Crystal	Symmetry	System	Functional	Remark	Substitution energy [eV]
trigonal Sc2Ge2Te5	P-3m1, No. 164	point defect Al_Ge, on 1 of 8 sublattice sites	PET-OMat-S (machine-learned potential)	doubtful: it includes the strain energy of another functional's geometry	-0.50
cubic VGe3	Pm-3n, No. 223	point defect Al_Ge, on 1 of 24 sublattice sites	DFT-PBE	-	-0.57